Within DFT-PBEsol, HfNb3 in #123 is found to have a density of states within about 0.2 eV of the Fermi energy of 1.655 states/eV per atom, a Fermi-surface average of vF of 4.324 10⁵ m/s, a direction-averaged ωp of 7.891 eV, an intraband plasma frequency ωp (E ∥ ab) of 7.765 eV, a c-axis unscreened plasma energy of 8.136 eV and a direction-averaged resistivity scaling figure of merit (ρ0λ) of 4.483 10⁻¹⁶ Ω m².
Within PET-OMat-S+D3(BJ) (machine-learned potential), InSbS3 in #36 (-2.4% axial strain in the [010] direction) is found to have a min. optical phonon freq. at Γ (imag. as negative) of 36.69 1/cm.
ordered GaAs0.5Sb0.5 in #129 (constrained to the In2AsSb lattice) was studied in DFT (LDA), where its density of states within about 0.2 eV of the Fermi energy equals 0.429 states/eV per atom.
YGa2Cu3O6 in #12 was studied in DFT-HSE06, where its mean interatomic distance between yttrium and its 6 nearest neighbouring atoms equals 2.250 Å and its mean interatomic distance between gallium and its 6 nearest neighbouring atoms equals 2.017 Å.